Calculated properties

At the r2SCAN+U level, GeNaO<sub>5</sub>W [C2/c] shows a VB1–VB2 splitting in the spin channel of the VBM of 0.00 eV.